## orthorhombic Cr3C2 in Cmcm, Sb atom occupying a Cr lattice site (Sb(Cr)) (site 1 of 2), sublattice concentration 1/18
BEEF-vdW results
DOS near E_F (about ±0.4 eV): 0.813 states/eV per atom

## Hf2ZrTiSi8 in C222
PBEsol results
DOS near E_F (about ±0.4 eV): 0.331 states/eV per atom

## Au6In in P4/mmm, Pb substituting for In, 1 in 4
vdW-DF3-opt2 results
DOS near E_F (about ±0.4 eV): 0.309 states/eV per atom

## tetragonal Au5In in P4/mmm, Pb atom occupying an In lattice site (Pb(In)), sublattice concentration 1/4
r²SCAN+SOC results
DOS near E_F (about ±0.4 eV): 0.328 states/eV per atom

## tetragonal Co4Pt5Cu in P4/mmm, Fe atom occupying a Co lattice site (Fe(Co)) (site 2 of 2), 25% Fe doping
PBEsol results
DOS near E_F (about ±0.4 eV): 0.990 states/eV per atom
spin polarization P close to the Fermi level: -44.44 %
total magnetization of the cell: 10.16 μ_B
largest atomic spin magnetic moment: 2.892 μ_B

## trigonal Hf3S3Se2Te in P3m1, Br atom occupying a Te lattice site (Br(Te)), sublattice concentration 1/4
HSE06+D3(BJ) results
DOS near E_F (about ±0.4 eV): 0.188 states/eV per atom

## MgTaCu4 in F-43m
OFR2 results
DOS near E_F (about ±0.4 eV): 0.676 states/eV per atom

## monoclinic ZrPt6Zn5 in C2/m
AM05 results
DOS near E_F (about ±0.4 eV): 0.255 states/eV per atom